Simulation summary

At the PW6B95-D3(BJ)//ωB97X-D3(BJ) level, the gas-phase reaction W(CH<sub>3</sub>O)Cl<sub>4</sub> + CH<sub>3</sub>OH → W(CH<sub>3</sub>O)<sub>2</sub>Cl<sub>3</sub> + HCl (remark: the same calculation in ωB97M-V missed its lab check on transition metals' reaction enthalpies; strong spin-orbit coupling is left out) shows a reaction enthalpy at 298 K of -23.6 kJ/mol.

According to HSE06 hybrid DFT, the silicon–hydrogen complex (Si<sub>La</sub>–H<sub>i</sub>) in hexagonal La<sub>2</sub>O<sub>3</sub> (charge +1, spin 1/2, about C1 symmetry, nucleus: La with 7 O at 2.40 to 2.85 Å, 3.84 Å from the atom with the most spin) (remark: this charge is never the stable one; probably depends on the cell's size) has a net spin on the atom (in its Voronoi cell) of 0.130 electrons, a net s spin on the atom (in its PAW sphere) of 0.002 electrons, a net p spin on the atom (in its PAW sphere) of 0.006 electrons, a net d spin on the atom (in its PAW sphere) of 0.048 electrons and a net f spin on the atom (in its PAW sphere) of 0.011 electrons.

According to r2SCAN+rVV10, SiHCl<sub>3</sub> adsorbed on monolayer WSe<sub>2</sub> (freestanding) (non-dissociative adsorption, θ = 0.66 nm⁻²) has a shortest nonbonded distance from adsorbate Cl to surface Se of 3.83 Å, a largest change in Si-Cl bond length on adsorption of 0.002 Å and a largest change in Si-H bond length on adsorption of 0.000 Å.

At the RPBE ΔSCF on r2SCAN+rVV10 geometries level, an N atom (in H3N2; bonded to 2 H and N, and to Pd of the surface) of the adsorbed product of the step N2H4 → NHNH2* + H* (N2H4 dissociates at a bond to H) on clean Pd(111) surface (surface concentration Γ = 0.95 nm⁻²) (remark: not checked against measurements; the product may have lower forms) shows a core-level N 1s binding-energy shift (relative to N bonded to 2 H and N in gaseous N2H4, after adding the adsorbate-free surface's work function) of -0.60 eV.

According to r2SCAN with HSE06 band edges, interstitial Ru in rhombohedral BaTiO3 (space group R3m) (remark: a lower state may be missing; a further charge may be stable) has a lowest stable charge of 0.00 e.

At the B3LYP-D4/C-PCM level, the second intermediate in the aqueous cleavage of the Si-O bond of SiF3-OAl(OH)2(H2O) (a cluster model of a silicate of Al) by HF with H3O⁺ (3 further explicit waters, etchant at 1 mol/L, its parts already together, associative path; at this point: adduct) shows a Si-O distance (bond to the leaving group) of 1.707 Å.

According to ωB97M-V//ωB97X-D3(BJ), the gas-phase protolysis Hf(N(CH3)2)3Cp + HI → Hf(N(CH3)2)3I + CpH (remark: this method missed its lab check on activation energies; a far lower saddle may exist) has an activation enthalpy at 298 K (from separated reactants, singlet path) of 114.2 kJ/mol.

According to HSE06 hybrid DFT, an As vacancy near the interface of Al<sub>2</sub>O<sub>3</sub> on an As-terminated GaAs(001) surface (9.4 Å into the GaAs from interface 1, the upper As-terminated (001) face of GaAs against Al2O3, at a site bonded to 4 Ga) (remark: one site in one model; a metastable level; this method missed its lab check) has a transition level above valence band of amorphous Al2O3 (+1/0) of 4.67 eV, a transition level below conduction band of amorphous Al2O3 (+1/0) of 0.76 eV, a transition level above valence band of GaAs (0/-1) of 0.65 eV, a transition level below conduction band of GaAs (0/-1) of 0.60 eV, a transition level above valence band of amorphous Al2O3 (0/-1) of 4.57 eV and a transition level below conduction band of amorphous Al2O3 (0/-1) of 0.87 eV.

At the PBEsol on rescaled r2SCAN geometries level, a chlorine interstitial (Cl<sub>i</sub>) in Ta<sub>2</sub>C (space group P-3m1, trigonal) (Cl pushes one C aside and takes its lattice position, HCl/H<sub>2</sub> atmosphere at 1 bar of each gas, barring compound formation) (remark: not checked against measurements; the lowest interstitial has a host atom off its site, which may take a high barrier to reach; in the undisturbed crystal it would dissolve less, bind to vacancies more strongly and perhaps move faster) shows a log10 of the solubility in Cl atoms per host atom (100 °C) of -67.3, a log10 of the solubility in Cl atoms per host atom (400 °C) of -39.5 and a log10 of the solubility in Cl atoms per host atom (800 °C) of -26.5.

At the rev-vdW-DF2 level, an ordered monolayer of the alkyne C20H38 (R-C≡CH → RCC* + ½ H2, R = octadecyl) on uncoated RuAl(110) substrate (grafting density 3.19 molecules/nm², 2 per simulation cell) (remark: this kind of calculation missed its lab check; r2SCAN+rVV10's magnetism here may be an artefact; such changes were mostly too negative) shows a change in work function on coating of -1.12 eV.

At the LDA on r2SCAN+rVV10 geometries level, an unsupported 6-cation-layer ZrO<sub>2</sub> (-111) slab cleaved from the monoclinic P21/c phase (no adsorbates, 1 Y substituting for Zr and 1 H_i per 44 Å² supercell, dopants in the second cation plane) (remark: not checked against measurements) shows a solution energy (taking up bixbyite Y2O3 and H2O and giving off monoclinic ZrO2) of -0.244 eV per Y and a change on doping in the vacuum-level step (face near the dopants minus far face) of 0.08 eV.

According to rev-vdW-DF2//r2SCAN+rVV10, the reaction NH3 → NH2* + H* (dissociative adsorption) on bare InP(110) (1.47 nm² cell) (remark: not checked against measurements) has an adsorption energy before reaction (negative if bound) of -1.11 eV, a reaction energy (from the separated reactants to the product) of 0.52 eV and a reaction energy (from the separated reactants to the product, at the best site found) of -0.07 eV.